Calculated properties

crystal & case & theory & remark & distance from the attacked Si to the molecule's O [Å] \\
\hline
porous methylated silica glass (SiCOH) containing two CH3 groups per three Si (modeled by Si$_{27}$C$_{18}$O$_{45}$H$_{54}$) & reaction Si-CH3 + H2O → Si-OH + CH4 of one molecule with one Si-CH3 bond, after the molecule has cleaved one typical 1.84 Å bond between the attacked Si center with 3 O and 1 C ligands and a leaving C connected to 3 H and 1 Si at 111, 111 and 112 degrees to that bond & r²SCAN+rVV10 & the glass is a bond-switching model & 1.63 \\